{"formula": "the gas-phase reaction HfEt(OMe)3 → HfEt(OMe)2 + OMe", "xc": "a collision-limit estimate on r2SCAN-D4//PBE0-D3(BJ)", "remark": "not checked against measurements", "common logarithm of an upper bound on the high-pressure-limit rate constant in s⁻¹ at 200 °C": -34.4, "common logarithm of an upper bound on the high-pressure-limit rate constant in s⁻¹ at 300 °C": -24.9, "common logarithm of an upper bound on the high-pressure-limit rate constant in s⁻¹ at 400 °C": -18.2}
{"formula": "cubic Al (aluminum)", "sg": "Fm-3m, No. 225", "case": "[11-2]-oriented open step edge on the (111) face, unreconstructed, monatomic step, from vicinal (354), terrace width 11.4 Å", "xc": "LDA on rescaled PBEsol geometries", "remark": "rough, as it depends on the slab's thickness; such dipoles came out smaller than the few measured ones", "step-edge dipole p_step per unit cell along the step (positive if the work function drops) [D]": -0.108}
{"formula": "α-cristobalite SiO2(101) with 4.9 single silanols per nm²", "case": "reaction O-Hf(C5H5)(NMe2)2* + H2S → O-Hf(C5H5)(NMe2)(SH)* + HNMe2 (co-reactant's ligand exchange; following O-H* + HfCp(NMe2)3 → O-Hf(C5H5)(NMe2)2* + HNMe2; the grafted Hf is bonded to one O of the surface), 1.63 nm² cell", "xc": "transition-state theory on HSE06-D3(BJ)//r2SCAN+rVV10", "remark": "r2SCAN+rVV10 missed its lab check on barriers; a lower path may exist", "base-10 logarithm of the per-site rate (s⁻¹, per free site) of barrier crossing from the gas at 1 Torr and 100 °C": -0.3, "base-10 logarithm of the per-site rate (s⁻¹, per free site) of barrier crossing from the gas at 1 Torr and 200 °C": 0.4, "base-10 logarithm of the per-site rate (s⁻¹, per free site) of barrier crossing from the gas at 1 Torr and 300 °C": 0.8, "base-10 logarithm of the per-site rate (s⁻¹, per free site) of barrier crossing from the gas at 1 Torr and 400 °C": 1.2, "log k (base 10, s⁻¹) referenced to the adsorbed state, T = 100 °C": 4.1, "log k (base 10, s⁻¹) referenced to the adsorbed state, T = 200 °C": 5.9}
{"formula": "Si(100)-(2×1) with one OH and one H coadsorbed on each dimer in a non-alternating arrangement along the row", "case": "C atom (in C5H9N2, which has no bond to the surface; bonded to 3 H and N; C-N 1.46 Å) of reacted 1,3-dimethylimidazol-2-ylidene (turned into C5H9N2 (with H from the slab, with no bond to the surface)), surface concentration Γ = 0.85 nm⁻²", "xc": "r2SCAN on r2SCAN+rVV10 geometries", "remark": "other products may be lower", "ground-state QTAIM charge of C [e]": 0.30, "atoms-in-molecules (AIM) charge on C with the core vacancy present and its charge counted [e]": -0.74, "screening electrons gained by the adsorbate with the core hole (Bader count, which overstates charge transfer)": 0.09}